DFT results

We ran r2SCAN on Co substituting for Cu in delafossite YCuO2 (R-3m) (1 in 7) and found that its lattice constant a is 3.537 Å, its lattice parameter c is 16.98 Å, its doped-site bond distance d_avg, averaged over the 2 nearest neighbours is 1.802 Å and its change in cell volume per atom is 0.127 %.

When a thin film exposing the (110) face of PdBaTe (about 11 Å thick, orientation given in the ordered crystal's axes, with calcium in place of the outermost barium) is calculated with PBEsol, the ionization potential is 4.1 eV.

We ran r2SCAN on a (110) slab of AlTlFr2F6 (Fm-3m, cubic) (film thickness 9.6 Å) and found that its electron affinity χ is 2.0 eV.

We ran r2SCAN on LaY3Co2In2 (Cm) and found that its D(E) averaged from about 0.4 eV below to about 0.4 eV above EF is 0.700 states/eV per atom and its La2CoIn–Y2CoIn mixing energy (Cmcm endmembers as reference) is -1.542 meV atom⁻¹.

We ran PBEsol on a carbon substitutional on nitrogen (C_N) (site 7 of 8) in NbZrHf6N8 (P3m1, trigonal) (doped with 12.5% carbon) and found that its D(E) averaged from about 0.4 eV below to about 0.4 eV above EF is 0.255 states/eV per atom.

We ran PBEsol on Pd7Nb (I4/mmm, tetragonal) and found that its D(E) averaged from about 0.2 eV below to about 0.2 eV above EF is 0.545 states/eV per atom, its G_Hill is 85.20 GPa, its E_VRH is 225.3 GPa, its elastic stiffness c11 is 290.2 GPa, its elastic stiffness c12 is 169.3 GPa and its elastic stiffness c13 is 173.6 GPa.

When W2GeSi3 (P21/m) is calculated with r2SCAN+SOC, the D(E) averaged from about 0.4 eV below to about 0.4 eV above EF is 0.124 states/eV per atom.

When NbTaCr2C4 (R-3m, rhombohedral) is calculated with SevenNet-0 (machine-learned potential), the V/N is 10 Å^3/atom.